Calculated properties

| Formula | Space group | Theory | Result |
|---|---|---|---|
| scheelite-type UGeO$_4$ | - | r2SCAN+U | stiffness matrix element C$_{11}$ 305 GPa; stiffness matrix element C$_{12}$ 171 GPa; stiffness matrix element C$_{13}$ 129 GPa; stiffness matrix element C$_{33}$ 256 GPa; stiffness matrix element C$_{44}$ 68.9 GPa; stiffness matrix element C$_{66}$ 92.1 GPa |
| MgCu$_6$Al$_6$ | Immm | r2SCAN meta-GGA | stiffness matrix element C$_{11}$ 203 GPa; stiffness matrix element C$_{12}$ 59.6 GPa; stiffness matrix element C$_{13}$ 83.9 GPa; stiffness matrix element C$_{22}$ 248 GPa; stiffness matrix element C$_{23}$ 66.3 GPa; stiffness matrix element C$_{33}$ 210 GPa |
| Mn$_4$(C$_2$O$_4$)(PO$_4$)$_2$·2H$_2$O | P2$_1$/c | r2SCAN+U+rVV10 | stiffness matrix element C$_{44}$ 24.1 GPa; stiffness matrix element C$_{55}$ 31.8 GPa; stiffness matrix element C$_{66}$ 15.4 GPa; stiffness matrix element C$_{15}$ 0.4 GPa; stiffness matrix element C$_{25}$ -2.7 GPa; stiffness matrix element C$_{35}$ 1.8 GPa |
| BaFe$_2$Nb$_4$O$_{14}$ | P$\bar{1}$ | r2SCAN+U | stiffness matrix element C$_{44}$ 21.9 GPa; stiffness matrix element C$_{55}$ 24.7 GPa; stiffness matrix element C$_{66}$ 26.5 GPa; stiffness matrix element C$_{14}$ -2.5 GPa; stiffness matrix element C$_{15}$ 10.3 GPa; stiffness matrix element C$_{16}$ -7.2 GPa |
| CuCo$_4$InSe$_8$ | F$\bar{4}$3m | r2SCAN meta-GGA | stiffness matrix element C$_{11}$ 137 GPa; stiffness matrix element C$_{12}$ 70.5 GPa; stiffness matrix element C$_{44}$ 52.4 GPa |
| TiV$_5$C$_6$ | C2/m | r2SCAN meta-GGA | stiffness matrix element C$_{44}$ 233 GPa; stiffness matrix element C$_{55}$ 233 GPa; stiffness matrix element C$_{66}$ 217 GPa; stiffness matrix element C$_{15}$ -22.9 GPa; stiffness matrix element C$_{25}$ 22.5 GPa; stiffness matrix element C$_{35}$ 1.3 GPa |
| Y2MgSnC | P4/mmm | r2SCAN meta-GGA | stiffness matrix element C$_{11}$ 191 GPa; stiffness matrix element C$_{12}$ 26.3 GPa; stiffness matrix element C$_{13}$ 43.1 GPa; stiffness matrix element C$_{33}$ 155 GPa; stiffness matrix element C$_{44}$ 73.8 GPa; stiffness matrix element C$_{66}$ 64.5 GPa |
| LaCrS$_3$ | Pnma | r2SCAN meta-GGA | stiffness matrix element C$_{44}$ 55.9 GPa; stiffness matrix element C$_{55}$ 50.3 GPa; stiffness matrix element C$_{66}$ 65.9 GPa |
| ZrCu$_8$In$_3$ | R3m | r2SCAN meta-GGA | stiffness matrix element C$_{11}$ 204 GPa; stiffness matrix element C$_{12}$ 97.7 GPa; stiffness matrix element C$_{13}$ 85.4 GPa; stiffness matrix element C$_{33}$ 217 GPa; stiffness matrix element C$_{44}$ 50.4 GPa; stiffness matrix element C$_{14}$ -9.8 GPa |
| CaTaO$_2$N | Pmc2$_1$ | r2SCAN meta-GGA | stiffness matrix element C$_{44}$ 82.0 GPa; stiffness matrix element C$_{55}$ 116 GPa; stiffness matrix element C$_{66}$ 104 GPa |
| Zr$_3$AlB$_4$ | Pmmm | r2SCAN meta-GGA | stiffness matrix element C$_{44}$ 185 GPa; stiffness matrix element C$_{55}$ 172 GPa; stiffness matrix element C$_{66}$ 208 GPa |
| BaAg$_2$GeTe$_3$S | P1 | r2SCAN+rVV10 | stiffness matrix element C$_{45}$ 2.6 GPa; stiffness matrix element C$_{46}$ -0.7 GPa; stiffness matrix element C$_{56}$ -2.9 GPa |